the Σ31 (51-60)[0001] symmetric tilt grain boundary in hcp Ru
functional: r²SCAN
remark: this method missed its lab check; a lower structure may exist
EGB: 1.982 J m⁻²
excess volume per unit area: 0.29 angstrom

α-quartz silica (space group P3_221), B_Si-As_Si pair, in its lowest form at each charge
functional: r²SCAN
remark: not checked against measurements
(1+/0) donor level above the valence band: 0.09 eV
pressure derivative of the (+1/0) level position above the valence-band maximum: 43 meV/GPa
pressure coefficient of EC − ε(+1/0): 50 meV/GPa

InGaZnO4 in the amorphous phase, Ga atom (bonded to 4 O; 3.13 Å from the defect) at interstitial H (charge -1; as H on metal; nearest metals Ga at 1.6 Å, Ga at 2.6 Å, In at 2.7 Å, Zn at 2.9 Å and Ga at 3.0 Å)
functional: HSE06 on r²SCAN geometries
remark: such values missed their lab check; a learned potential made the glass; usually not the lowest form at this charge
nuclear quadrupole coupling constant C_Q of ⁷¹Ga: 21.3 MHz

silicon, Au_Si-Al_Si pair, charge -1, spin 1/2, about Cs symmetry, nucleus: Si with 4 Si at 2.32 to 2.36 Å, 4.7 Å from the atom with the most spin, mean of 2 alike
functional: DD-PBE0 on HSE06 geometries
N↑ − N↓ in the atom's Voronoi cell: 0.017 electrons

hydroxylated (-111)-oriented monoclinic HfO2 surface with 2.3 × 10¹⁴ terminal OH, 2.3 × 10¹⁴ bridging OH and 2.3 × 10¹⁴ H2O per cm², band of the bend of OH bonded to two Hf (mixed with the wag of OH2 bonded to Hf; bend of OH bonded to Hf; the lower in wavenumber of 2 such; 5 modes per cell), 1.3 nm² cell
functional: GGA-PBEsol
remark: not checked against measurements
absolute IR intensity A per cell (E-field perpendicular to the surface): 170 km/mol

bare, unpassivated (100) TiN, surface Ti atom (bonded to 5 N, and to Cl of the adsorbate; 0.1 Å above the adsorbate-free surface's top heavy atom) beside adsorbed atomic Cl, coverage 0.86 per nm²
functional: r²SCAN on r²SCAN+rVV10 geometries
Bader atomic charge q(Ti) in the electronic ground state: 1.93 e
final-state Bader charge of Ti, including the core-hole charge: 1.56 e